Simulation summary

crystal  space group  functional  remark  mean electron effective mass [m_e]
Mo3WS8  P-6m2  GFN1-xTB (tight binding)  doubtful: it relaxed to a cell whose proportions differ from the given one's by over 8%  0.90
ordered InSe$_{0.75}$S$_{0.25}$  P$\bar{6}$m2  LDA  doubtful: the gap is so narrow that the bands may be inverted  0.05